Computed values

When C substituting for O (C_O) in beta-gallium(III) oxide in C2/m (charge +1, spin 1/2, on the O site with 3 Ga at a mean 1.87 Å, about Cs symmetry, nucleus: Ga with 5 O at 1.91 to 2.10 Å and 1 C at 2.27 Å, 2.27 Å from the atom with the most spin) is calculated with r²SCAN on HSE06 geometries (remark: this charge is never the stable one), the net spin on the atom (in its Voronoi cell) is 0.070 electrons.
We ran r²SCAN + harmonic transition-state theory on host O atom near the interface of a-HfO2 on a-In2O3 (1.6 Å into the amorphous In2O3 from interface 2, total charge +1, reaction: O-H → H on another O, sought towards the channel's middle) (remark: one path at one site in one model; only H's modes are counted; no tunnelling; not checked against measurements) and found that its kinetic isotope effect on the reverse rate, hydrogen over deuterium (at 125 °C) is 3.4 and its kinetic isotope effect on the reverse rate, hydrogen over deuterium (at 400 °C) is 2.3.
When the band of the rock of CH3 bonded to three Ru (mixed with the antisymmetric C-H stretch of CH3 bonded to three Ru; the higher in wavenumber of 2 such; one mode per cell) at the reacting site before the step Me* + H* → CH4 (earlier: CH4 dissociates at a bond to H) on adsorbate-free Ru(0001) (simulation cell of 1.0 nm²) is calculated with PBEsol (remark: not checked against measurements), the infrared intensity (per cell, field normal to the surface) is 0.0 km/mol.
We ran harmonic transition-state theory on optB88-vdW//rev-vdW-DF2 on the reaction Rh(cyclo[CH2CHCHCHCHCH])(EtCp)* → Rh(EtCp)* + cyclo[CH2CHCHCHCHCH]* on Rh(211) (remark: the same calculation in rev-vdW-DF2 missed its lab check on barriers) and found that its log10 of the backward rate constant in s⁻¹ (300 °C, per site at unit coverages) is 6.6.
When a defect pair of B on a lattice site and an interstitial H atom (B_Ge–H_i) in germanium (at the measured lattice, charge 0, C3v symmetry, local vibrational mode: the 2nd highest of 4, 2-fold degenerate) is calculated with r2SCAN, the harmonic wavenumber is 578 cm-1, the harmonic wavenumber (64-site cell, one k-point) is 601 cm-1, the harmonic wavenumber (D in place of the defect's H) is 573 cm-1 and the harmonic wavenumber (¹⁰B in place of ¹¹B at the defect's B) is 603 cm-1.
We ran r²SCAN + transition-state theory on an O vacancy in amorphous InGaZnO4 of low density (5.24 g/cm³) (168-atom sample no. 7) (remark: a learned potential made the glass; not checked against measurements; corrected for the glass's own relaxation; a lower path may be missing) and found that its activation energy of the defect's diffusivity (charge +2, 100 to 400 °C) is 1.48 eV and its log10 of the diffusivity's Arrhenius prefactor in cm²/s (charge +2, 100 to 400 °C) is -0.3.
We ran PBEsol on rescaled r²SCAN geometries (VASP) on Be on Ga's site at the coherent twin boundary on (111) in GaP in F-43m (a rotation twin, charge -1) (remark: not checked against measurements; uncertain by about 0.005 eV from the potential step across the fault) and found that its segregation energy (on the site nearest the fault plane, negative if bound, from the side of the polar fault on which the guest's energy is lower) is 0.035 eV and its segregation energy (on the lowest site near the fault, negative if bound, from the side of the polar fault on which the guest's energy is lower) is 0.001 eV.
We ran r²SCAN-D4//ωB97X-D3(BJ) on the gas-phase dissociative electron attachment e⁻ + ReO → Re + O⁻ (remark: not checked against measurements; a ground state's spin is unsure; lacks the spin-orbit correction) and found that its thermochemical threshold energy at 0 K is 4.02 eV.
We ran r²SCAN+rVV10//rev-vdW-DF2 on the surface reaction CH2NH2_ads → CH2_ads + NH2_ads on C54 TiSi2(111), Si termination (remark: the same calculation in rev-vdW-DF2 missed its lab check) and found that its activation barrier from the adsorbed reactant is 1.28 eV.
When a Si atom (bonded to 3 C and N) of intact adsorbed SiMe3(NEt2) on dehydrated amorphous SiO2 with strained, exposed Si sites and 1.4 free OH/nm² (adsorbed at a surface density of 0.69 × 10¹⁴ per cm²) is calculated with HSE06 ΔSCF on r²SCAN+rVV10 geometries (remark: its lab check passed, but had no case like this; one small patch, and a learned potential made the glass; the surface is metastable, as it has a lower form), the core-level Si 2p3/2 binding energy (from the vacuum level of the adsorbate-free surface, calibrated to one measured line) is 107.26 eV and the core-level Si 2p3/2 binding-energy shift (relative to the substrate's own line) is -1.59 eV.
We ran HSE06 on Cl on a lattice site (Cl_Si) in silicon (charge +2, spin 1/2, about C2v symmetry, nucleus: Si with 4 Si at 2.35 to 2.37 Å, 3.54 Å from the atom with the most spin, mean of 2 alike) (remark: the isotropic part lacks core polarization) and found that its isotropic ²⁹Si hyperfine coupling a is -15.3 MHz and its axial ²⁹Si hyperfine coupling b (A∥ = a + 2b) is -0.97 MHz.
We ran optB88-vdW//r²SCAN+rVV10 on bis(ethylcyclopentadienyl)ruthenium adsorbed on a full inhibitor layer of aniline (bound by aniline → C6H6N* + ½ H2; 4.5 per nm²) on clean TiN (100) facet (supercell area of 1.78 nm²) (remark: not checked against measurements) and found that its molecular adsorption energy (negative if bound) is -0.71 eV.
We ran rev-vdW-DF2 on the reaction Me-amd* + HI* → HMe-amd* + I* on Ir(111) (HMe-amd: N,N'-dimethylacetamidine, Me-amd: N,N'-dimethylacetamidinate) (remark: not checked against measurements) and found that its reaction energy (each species adsorbed separately) is -1.65 eV.
When interstitial H in NiAl in Pm-3m is calculated with r²SCAN + defect scattering theory (remark: not checked against measurements), the residual resistivity in the dilute limit is 1.51 μΩ cm per at.%.
When IrH(PF3)4* dissociation to Ir(PF3)4* + H* on Si-terminated IrSi(011) (cell axes ordered b < a < c) is calculated with optB88-vdW//rev-vdW-DF2 (remark: the same calculation in rev-vdW-DF2 missed its lab check; the barrier may be too low, as DFT didn't follow the whole path), the activation barrier from the adsorbed reactant is 0.31 eV and the energy of the transition state relative to the gas-phase reactant is -0.86 eV.
When the reaction O-H* + HfCl4 → O-HfCl3* + HCl at a full inhibitor layer of butanethiol (bound by BuSH + OH* → C4H9S* + H2O; 3.3 per nm²), less one molecule per cell, on amorphous HfO2 with 6.7 OH per nm² (1.19 nm² cell) is calculated with HSE06-D3(BJ)//r²SCAN+rVV10 (remark: not checked against measurements; an unconfirmed saddle; one patch of a glass that a learned potential made), the transition-state energy (relative to the separated reactants) is -1.01 eV, the activation barrier (from the adsorbed state) is 0.92 eV and the shift of the transition-state energy by the inhibitor (inhibited less uninhibited surface, each at its best site) is 0.76 eV.
When the Cl_Cu–P_Cu defect pair in copper in Fm-3m (cell with 108 lattice sites, actual separation 4.59 Å, nominal site separation 4.37 Å, 2 mutual host neighbours) is calculated with RPBE on rescaled r²SCAN geometries (remark: the same calculation in r2SCAN missed its lab check on indium's pairs in Cu and Ag), the binding energy (positive if they attract) is -0.051 eV.
When the reaction SiHF2Cl(g) + e⁻ → SiHFCl⁺(g) + F(g) + 2e⁻ is calculated with r²SCAN-D4//ωB97X-D3(BJ) (remark: not checked against measurements), the thermochemical threshold energy at 0 K is 14.84 eV.
We ran DD-r²SCAN on an Al vacancy (V_Al) in aluminum nitride (total spin moment of 2 μB in the +1 charge state and 3 μB in the 0 charge state) (remark: may be a broken-symmetry spin state; such values missed their lab check) and found that its relaxation energy (charge +1, from the geometry of charge 0) is 0.64 eV, its Huang Rhys factor (charge +1, from the geometry of charge 0) is 9.2, its effective phonon energy (charge +1, along the +1/0 configuration coordinate) is 59 meV, its relaxation energy (charge 0, from the geometry of charge +1) is 0.50 eV, its Huang Rhys factor (charge 0, from the geometry of charge +1) is 7.3 and its effective phonon energy (charge 0, along the +1/0 configuration coordinate) is 54 meV.
We ran ωB97M-V//ωB97X-D3(BJ) on the gas-phase abstraction Rh(EtCp)(chd) + H → Rh(cyclo[C(CHCH3)CHCHCHCH])(chd) + H2 (chd: 1,3-cyclohexadiene) and found that its Eckart tunneling factor at the highest transition state (100 °C) is 3.2, its Eckart tunneling factor at the highest transition state (200 °C) is 2.1, its Eckart tunneling factor at the highest transition state (300 °C) is 1.6 and its Eckart tunneling factor at the highest transition state (400 °C) is 1.4.
We ran RPBE on the bcc Mo(110) / 3 atomic planes of Ta-terminated rock-salt TaN(111) / CsCl-type NiAl(110) junction (lowest layer named first, shared in-plane supercell holding 6:5:4 surface cells, peak strain 3.6%, angle between close-packed rows across the lower interface 19°, across the upper 25°) (remark: the same calculation in r2SCAN missed its lab check; an idealized interface) and found that its work of adhesion (between the lower Mo and the TaN) is 4.39 J/m² and its work of adhesion (between the TaN and the upper NiAl) is 3.39 J/m².
We ran scalar-relativistic r²SCAN on a pair of neutral Se and Y atoms in vacuum (lowest-energy spin-unrestricted solution found) and found that its expectation value of S² (2.2 Å apart) is 0.75.
We ran r²SCAN+rVV10 on wurtzite Al0.83Sc0.17N with Ga on 33.3% of the cation sites (stress-free, one quasi-random Al24Ga16Sc8N48 cell) and found that its effective coordination number of N is 3.9 and its mean bond length of N is 1.934 Å.
We ran r²SCAN with spin–orbit coupling + Boltzmann transport with a constant mean free path on D022 Pd3Nb (r2SCAN-relaxed structure) (remark: the same calculation in r2SCAN missed its lab check) and found that its apparent carrier density from the size of the mean Hall coefficient at 295 K is 15.1 ×10²² cm⁻³ and its Hall mobility at 295 K per nm of mean free path is 0.306 cm²/(V s).
When a Hf atom (bonded to 4 F) of gaseous hafnium tetrafluoride (HfF4) (molecule in vacuo) is calculated with RPBE ΔSCF on r²SCAN+rVV10 geometries (remark: its lab check passed, but lacked some of these elements; its calibration, in a metal, may not carry over; less sure for a transition metal in a compound), the core-level Hf 4f7/2 binding energy (from the vacuum level, calibrated to one measured line) is 24.80 eV.
When the gas-phase reaction VO(OiPr)3 → V(O)H(OiPr)2 + Me2CO is calculated with PBE0-D3(BJ), the magnitude of the transition state's imaginary frequency is 190 cm-1, the C-H distance in the transition state (breaking bond) is 1.971 Å, the V-O distance in the transition state (breaking bond) is 2.229 Å and the V-H distance in the transition state (forming bond) is 1.673 Å.
We ran r²SCAN+rVV10 on an interstitial Ta atom (Ta_i) in alpha-germanium selenide in Pnma (remark: this charge state isn't settled) and found that its distance from the Ta atom to its nearest neighbour, Se (charge +4) is 2.52 Å, its distance from the Ta atom to its nearest neighbour, Se (charge +3) is 2.38 Å, its distance from the Ta atom to its nearest neighbour, Se (charge +2) is 2.42 Å, its distance from the Ta atom to its nearest neighbour, Se (charge +1) is 2.46 Å and its distance from the Ta atom to its nearest neighbour, Se (charge -1) is 2.48 Å.
When SnIrZr in P-62m (r2SCAN-relaxed structure) is calculated with r2SCAN, the ballistic conductance per area (across the (0001) plane) is 0.358 ×10¹⁵ S/m², the ballistic conductance per area (across the (10-10) plane) is 0.0413 ×10¹⁵ S/m², the ballistic conductance per area (across the (11-20) plane) is 0.0418 ×10¹⁵ S/m² and the ballistic conductance per area (across the (10-11) plane) is 0.310 ×10¹⁵ S/m².
We ran rev-vdW-DF2//r²SCAN+rVV10 on the reaction [C2H5O]* + MoCl5 → Cl* + [C2H5O]MoCl4 at a full inhibitor layer of ethanol (bound by EtOH + OH* → C2H5O* + H2O; 4.7 per nm²) on OH-terminated amorphous Ta2O5 (4.7 OH nm⁻²) (supercell area of 1.27 nm²) (remark: not checked against measurements; in the adsorbed product the ligand only bridges to the surface; one patch of a glass that a learned potential made; the slab has a lower form) and found that its reaction energy (from the separated reactants to the adsorbed products) is -1.05 eV.
We ran ωB97M-V//ωB97X-D3(BJ) on the gas-phase ion-pair formation e⁻ + SiMe3(Me-amd) → SiMe2(Me-amd)⁺ + CH3⁻ + e⁻ (Me-amd: N,N'-dimethylacetamidinato) (remark: not checked against measurements) and found that its thermochemical threshold energy at 0 K is 7.52 eV.
When antipolar orthorhombic (Pbca) HfO2 doped with 6.25 cat.% Al, charge-compensated by oxygen vacancies on 1.56% of the O sites (in-plane lattice fixed to the polar phase's (001) plane at 0% biaxial strain, most stable orientation of this phase, one Hf30Al2O63 special quasirandom structure) is calculated with r2SCAN (remark: not checked against measurements), the shortest edge of the pseudocubic cell is 4.988 Å, the middle edge of the pseudocubic cell is 5.010 Å and the longest edge of the pseudocubic cell is 5.244 Å.
We ran ωB97M-V//ωB97X-D3(BJ) on the gas-phase dissociative ionization e⁻ + InH2(NMe2) → InH(NMe2) + H⁺ + 2 e⁻ (remark: not checked against measurements) and found that its thermochemical threshold energy at 0 K is 16.55 eV.